{"compound": "NbWS4", "space_group": "P-6m2", "system": "N_S (next to 3 W), 1 in 16", "method": "PBE+D3(BJ)", "substitution energy [eV]": 1.9}
{"compound": "AgIn", "space_group": "P-6m2", "system": "Cu_Ag, 1 in 18", "method": "PET-OMat-S (machine-learned potential)", "substitution energy [eV]": 0.3}
{"compound": "ordered Sn0.5Ge0.5Te", "space_group": "Cm", "system": "Al_Sn, 1 in 9", "method": "PET-OMAD-S (machine-learned potential)", "remark": "doubtful: the cells may differ in a second way, such as a distortion that only some of them made, so their differences needn't come from the stated change", "substitution energy [eV]": 0.2}
{"compound": "MnSiN2", "space_group": "Pna21", "system": "Ga substituting for Si, 1 in 8", "method": "DFT-r2SCAN", "substitution energy [eV]": 2.8}